Calculated properties

Calculations on monoclinic LiY3MgAs4 (lithium yttrium magnesium arsenide) [P2/m] with r2SCAN+rVV10 (remark: without scattering by electrons) yield a κ_lat along the a axis at 300 K from the phonon Boltzmann equation in r2SCAN of 10.23 W/m-K, a component of the lattice thermal conductivity tensor along b at 300 K (DFT-r2SCAN, BTE) of 11.65 W/m-K, a lattice thermal conductivity along the c axis at 300 K (BTE, r2SCAN) of 7.56 W/m-K, a Tr(κ_L)/3 of the isotopically pure material at 300 K (BTE, r2SCAN functional) of 9.86 W/m-K and a r2SCAN-BTE phonon thermal conductivity at 300 K, maximised over all directions of 11.65 W/m-K.

Calculations on triclinic AgHgZnInSeS3 [P1] with r2SCAN meta-GGA yield a shear modulus of elasticity of 19 GPa and a Young's modulus E of 51 GPa.

With r2SCAN meta-GGA, we obtain for a (3 3 1) slab of cubic intermetallic ScPb3 [Pm-3m] a surface formation energy of 0.3 J/m².

Calculations on cubic MgCd3Se4 (magnesium cadmium selenide) [P-43m] with r2SCAN+rVV10 yield a r2SCAN-BTE phonon thermal conductivity at 300 K, maximised over all directions of 4.73 W/m-K.